{"formula": "Ga2GeS", "sg": "I-42d, tetragonal", "xc": "DFT (r2SCAN)", "hole eff. mass (ab plane) [m₀]": 0.77, "hole mass parallel to the c-axis [m₀]": 0.71}
{"formula": "BiTa7O19", "sg": "P6322, hexagonal", "xc": "DFT (r2SCAN)", "hole eff. mass (ab plane) [m₀]": 1.8}
{"formula": "Ba2PdIrO6", "sg": "I4/m, tetragonal", "xc": "DFT (r2SCAN)", "hole eff. mass (ab plane) [m₀]": 1.7, "hole mass parallel to the c-axis [m₀]": 5.5}
{"formula": "La3CoAl2O9", "sg": "P-3m1", "xc": "r2SCAN+U", "hole eff. mass (ab plane) [m₀]": 5.4, "hole mass parallel to the c-axis [m₀]": 4.5}
{"formula": "AgCuFeF6", "sg": "C2/c, monoclinic", "xc": "r2SCAN+U", "effective mass of holes at an angle of 10° to [10−1] [m₀]": 6.5, "hole eff. mass (b direction) [m₀]": 29, "effective mass of holes at an angle of 23° to [101] [m₀]": 33}
{"formula": "KEuGe2O6", "sg": "C2/c, monoclinic", "xc": "DFT (r2SCAN)", "hole eff. mass (b direction) [m₀]": 25, "hole effective mass at 18° from the c axis [m₀]": 28, "valence-band hole effective mass at an angle of 18° to the reciprocal axis a* [m₀]": 34}
{"formula": "RbBeInF4", "sg": "P21/m, monoclinic", "xc": "DFT (r2SCAN)", "hole eff. mass (b direction) [m₀]": 0.72, "m_h* along a [m₀]": 1.1}
{"formula": "C9H13ClO4", "sg": "P21, monoclinic", "xc": "r2SCAN+rVV10", "hole eff. mass (b direction) [m₀]": 17, "hole mass parallel to the c-axis [m₀]": 27}
{"formula": "MgWO4", "sg": "I41/amd, tetragonal", "xc": "DFT (r2SCAN)", "hole eff. mass (ab plane) [m₀]": 5.9, "hole mass parallel to the c-axis [m₀]": 2.8}
{"formula": "InGeBr3", "sg": "Cmcm", "xc": "r2SCAN+rVV10", "hole mass parallel to the c-axis [m₀]": 0.47, "m_h* along a [m₀]": 0.62, "hole eff. mass (b direction) [m₀]": 1.1}
{"formula": "BaBe2CdH8", "sg": "P-3m1", "xc": "DFT (r2SCAN)", "hole eff. mass (ab plane) [m₀]": 6.2, "hole mass parallel to the c-axis [m₀]": 0.96}
{"formula": "RbNa2MoF6", "sg": "Pnnm, orthorhombic", "xc": "r2SCAN+U", "m_h* along a [m₀]": 8.4, "hole eff. mass (b direction) [m₀]": 43}